First-principles data

Compound, Space group, System, Method, Result
D022 Al3Nb(112) slab, I4/mmm, -, RPBE, RPBE-calculated chlorine adsorption energy ΔE_Cl* -1.32 eV; OH adsorption energy (RPBE) -0.82 eV; difference in adsorption energy (Cl minus OH) calculated with the RPBE functional -0.50 eV
Co2Al5, P63/mmc, (0001) surface, RPBE, RPBE-calculated chlorine adsorption energy ΔE_Cl* -1.91 eV; OH adsorption energy (RPBE) -1.57 eV; difference in adsorption energy (Cl minus OH) calculated with the RPBE functional -0.34 eV
anticotunnite Mg2Si(100) slab, -, -, RPBE, RPBE-calculated chlorine adsorption energy ΔE_Cl* -1.83 eV
AlRuU(0001) slab, P-62m, -, RPBE, RPBE-calculated chlorine adsorption energy ΔE_Cl* -2.33 eV; OH adsorption energy (RPBE) -1.64 eV; difference in adsorption energy (Cl minus OH) calculated with the RPBE functional -0.69 eV